Calculations on the band of the symmetric C-H stretch of CH3 bonded to C (mixed with the antisymmetric C-H stretch of CH2 bonded to C and N; one mode per cell) at the reacting site after the step (O)2Hf(NEtMe)2* + H2O → (O)2Hf(NEtMe)(OH)* + HNEtMe (earlier: Hf(NEtMe)4 binds at O-H and loses NEtMe as HNEtMe, then the grafted group loses NEtMe as HNEtMe to another O-H) on SiO₂ (amorphous, surface OH: 4.1 nm⁻²) (1.5 nm² cell) with rev-vdW-DF2 (remark: not checked against measurements; one small patch, and a learned potential made the glass; the product may have lower forms) yield an IR intensity per cell from the dynamic dipole normal to the surface of 16 km/mol. With rev-vdW-DF2, we obtain for the band of the C-C stretch of CH bonded to two C and Ru (mixed with the bend of CH bonded to two C and Ru; C-C stretch of CH2 bonded to two C; the highest in wavenumber of 3 such; one mode per cell) at the reacting site after the step Si-H* + Ru(EtCp)(dmpd) → Si-Ru(EtCp)* + Hdmpd (dmpd = 2,4-dimethylpentadienyl) on H/Si(100)-(2×1) at 1 ML coverage (one H on each dimerized Si) (1.2 nm² cell) (remark: not checked against measurements; the product may have lower forms) an IR intensity per cell from the dynamic dipole normal to the surface of 0.4 km/mol. With r²SCAN+rVV10, we obtain for the band of the symmetric N-H stretch of NH2 bonded to Hf (the lower in wavenumber of 2 such; one mode per cell) at the reacting site after the step N-H* + N-Hf(NH2)3* → (N)2Hf(NH2)2* + NH3 (earlier: HfCl4 binds at N-H and loses Cl as HCl, then NH3 replaces the grafted group's Cl with NH2, releasing HCl (three times)) on (0001) surface of β-Si₃N₄ bearing 6.0 NH₂ and 6.0 NH per square nanometer (1.5 nm² cell) (remark: not checked against measurements; the product may have lower forms) an IR intensity per cell from the dynamic dipole normal to the surface of 0.5 km/mol. Calculations on the band of the umbrella of CH3 bonded to Pt (the higher in wavenumber of 2 such; one mode per cell) at the reacting site after the step Pt(MeCp)Me3 → C9H15Pt* + H* (Pt(MeCp)Me3 dissociates at a C-H bond of the ring's methyl) on Ir(111) with no preadsorbed species (1.0 nm² cell) with rev-vdW-DF2 (remark: not checked against measurements; the product may have lower forms) yield an IR intensity per cell from the dynamic dipole normal to the surface of 40 km/mol. Calculations on the band of the Co-C stretch of CH bonded to two C and Co (mixed with the skeletal bend at CH bonded to two C and Co; one mode per cell) at the reacting site after the step CoCp(CO)2 → Co(C5H5)(CO)* + CO* on bare Ru(0001) (1.0 nm² cell) with r²SCAN+rVV10 (remark: not checked against measurements; the product may have lower forms) yield an IR intensity per cell from the dynamic dipole normal to the surface of 0.0 km/mol. With GGA-PBEsol, we obtain for the band of the symmetric Mo-F stretch of F bonded to Mo (one mode per cell) at the reacting site after the step O-MoF5* + H2O → O-MoF4(OH)* + HF (earlier: MoF6 binds at O-H and loses F as HF) on hydroxylated monoclinic HfO₂(-111) with terminal and bridging OH densities of 2.3 and 2.3 nm⁻² respectively (1.3 nm² cell) (remark: not checked against measurements; other bonds also changed, which the equation doesn't show; the product may have lower forms) an IR intensity per cell from the dynamic dipole normal to the surface of 76 km/mol. With rev-vdW-DF2, we obtain for the band of the W-F stretch of F bonded to W (mixed with the bend of OH bonded to two Zn; the lower in wavenumber of 2 such; one mode per cell) at the reacting site before the step O-H* + O-WF5* → (O)2WF4* + HF (earlier: WF6 binds at O-H and loses F as HF) on amorphous InGaZnO4 with 6.9 OH per nm² (1.2 nm² cell) (remark: not checked against measurements; one small patch, and a learned potential made the glass) an IR intensity per cell from the dynamic dipole normal to the surface of 13 km/mol.